First-principles data

Crystal; Space group; Case; Theory; Au surface-atom displacement along the outward normal, referenced to the slab center [Å]
Ca-Au compound Ca3Au4; R-3, #148; (11-20) surface plane, half a layer of Au termination above Ca; DFT (r2SCAN); -0.31